Computed values

amorphous SiO2 with 4.1 OH per nm², reaction O-H* + Ru(cymene)(chd) → O-Ru(chd)(cymene·H)* (Ru(cymene)(chd) = (1,3-cyclohexadiene)(p-cymene)ruthenium) at a full inhibitor layer of acetic acid (bound by AcOH + OH* → C2H3O2* + H2O; 3.4 per nm²), less one molecule per cell,, 1.45 nm² cell by r2SCAN+rVV10 (remark: an unconfirmed saddle; one patch of a glass that a learned potential made; the slab has a lower form) => atoms-in-molecules (AIM) charge of the reacting O atom at the transition state -1.45 e, atoms-in-molecules (AIM) charge of the reacting H atom at the transition state 0.41 e, atoms-in-molecules (AIM) charge of the reacting Ru atom at the transition state 0.73 e, atoms-in-molecules (AIM) charge of the reacting C atom at the transition state -0.15 e